DFT results

[PBEsol] InAlPSb (space group P-4m2): volume per atom = 27.0 A^3/atom
[rVV10] ScSb3SeTe5 (space group Pm) (remark: doubtful): direction-averaged hole mass m_h (harmonic mean) = 0.164 m_0
[r2SCAN] In4AlP4Sb (space group R3m): ΔE_f = -0.36 eV atom⁻¹
[PBEsol] scandium aluminum nitride (Sc6AlN7) (space group I4/mmm): bulk modulus B_0 = 215 GPa